DFT results

With r2SCAN ΔSCF on r2SCAN+rVV10 geometries, we obtain for a surface As atom (bonded to 3 Ga, and to Hf of the adsorbate; 0.3 Å below the adsorbate-free surface's top heavy atom) beside the adsorbed product of the step HfCl4 → HfCl3* + Cl* on clean (110) surface of GaAs (adsorbed at a surface density of 0.74 × 10¹⁴ per cm²) (remark: its lab check passed, but had no case like this; its calibration, in a metal, may not carry over; the product may have lower forms) an E_B(As 3d5/2) (adsorbate-free surface E_vac = 0, calibrated to one experimental line) of 45.91 eV.

With PBEsol ΔSCF on r2SCAN+rVV10 geometries, we obtain for an As atom (bonded to 3 Co of the surface) of reacted AsH3 (split into As (on Co) and 3 × H (on Co)) on bare Co(0001) (coverage 1.19 per nm²) (remark: its lab check passed, but had no case like this; its calibration, in a metal, may not carry over; other products may be lower) an As 3d5/2 core-level binding energy relative to E_F (calibrated against one experimental peak) of 40.33 eV.

Calculations on an As atom (bonded to 3 H, and to Ru of the surface) of intact adsorbed AsH3 on clean (0001) surface of ruthenium (adsorbed at a surface density of 0.99 × 10¹⁴ per cm²) with RPBE ΔSCF on r2SCAN+rVV10 geometries (remark: its lab check passed, but had no case like this; its calibration, in a metal, may not carry over; at best metastable, as a reacted form is lower) yield an As 3d5/2 core-level binding energy relative to E_F (calibrated against one experimental peak) of 42.44 eV.

Calculations on an As atom (bonded to 4 W of the surface) of reacted AsH3 (split into As (on W) and 3 × H (on W)) on clean (110) surface of tungsten (adsorbed at a surface density of 0.88 × 10¹⁴ per cm²) with RPBE ΔSCF on r2SCAN+rVV10 geometries (remark: its lab check passed, but had no case like this; its calibration, in a metal, may not carry over; other products may be lower) yield an As 3d5/2 core-level binding energy relative to E_F (calibrated against one experimental peak) of 40.35 eV.